formula & symmetry & system & method & remark & result \\
\hline
silicon & - & Au–Cr complex (Au_Si–Cr_i), net spin 3 μB at charge 0 and 4 μB at charge -1 & HISS & such values missed their lab check & vertical PL energy, conduction band electron captured by the defect at q = 0 0.12 eV; optical ionization energy (vertical) for electron detrapping from charge -1 0.35 eV; photon energy of vertical emission on hole capture at charge -1, if radiative 1.08 eV; vertical absorption energy for exciting a valence band electron to the defect at charge 0 1.30 eV \\
aluminum nitride & - & Ca–vacancy complex (Ca_Al–Va_Al), net spin 0 μB at charge 0 and 1 μB at charge -1 & DD-r²SCAN & a lower electronic state was found; such values missed their lab check & vertical PL energy, conduction band electron captured by the defect at q = 0 3.00 eV; optical ionization energy (vertical) for electron detrapping from charge -1 5.39 eV; photon energy of vertical emission on hole capture at charge -1, if radiative 1.26 eV; vertical absorption energy for exciting a valence band electron to the defect at charge 0 3.65 eV \\
monoclinic hafnium oxide & P21/c & Ca–F complex (Ca_Hf–F_i), net spin 1 μB at charge -2 and 0 μB at charge -3, in a metastable form at charge -3 & DD-r²SCAN & one charge is never the lowest (negative U); the host also self-traps holes; such values missed their lab check & photon energy of vertical emission on hole capture at charge -3, if radiative 1.23 eV; vertical absorption energy for exciting a valence band electron to the defect at charge -2 4.66 eV \\
rutile titanium dioxide & - & Os dopant on a Ti site (Os_Ti), net spin 2 μB at charge 0 and 1 μB at charge -1 & DD-r²SCAN & depends on the cell's size; such values missed their lab check & vertical PL energy, conduction band electron captured by the defect at q = 0 0.10 eV; optical ionization energy (vertical) for electron detrapping from charge -1 1.30 eV \\
3C-silicon carbide & F-43m & Au dopant on a Si site (Au_Si), net spin 2 μB at charge +1 and 3 μB at charge 0 & DD-r²SCAN & such values missed their lab check & vertical PL energy, conduction band electron captured by the defect at q = +1 1.71 eV; optical ionization energy (vertical) for electron detrapping from charge 0 2.16 eV; photon energy of vertical emission on hole capture at charge 0, if radiative 0.44 eV; vertical absorption energy for exciting a valence band electron to the defect at charge +1 0.89 eV \\